First-principles data

When Sr2MgCu [P4mm] is calculated with HSE06, the C13 is 14.42 GPa, the C33 is 40.33 GPa, the C44 is 11.68 GPa, the Voigt-Reuss-Hill Poisson ratio ν_VRH is 0.255, the v_L (polycrystal) is 3.420 km s⁻¹ and the aggregate shear-wave velocity V_S is 1.962 km s⁻¹.